First-principles data

## CoS<sub>3</sub>Sb (space group Pnma, orthorhombic)
HSE06 results
theoretical band gap: 1.05 eV

## AsLiN<sub>2</sub> (space group I-42d, tetragonal), start: r²SCAN
GW (G0W0 from r2SCAN) results
theoretical band gap: 5.52 eV

## BeO (space group P4<sub>2</sub>/mnm, tetragonal)
HSE06 results
theoretical band gap: 9.09 eV
observed: BeO (P63mc): band gap 10.59 eV (ground-state structure, not zinc-blende; at Γ)

## 2H-S<sub>2</sub>W (space group P6<sub>3</sub>/mmc, hexagonal)
HSE06 results
theoretical band gap: 1.60 eV
observed: band gap 1.3 eV (2H, indirect)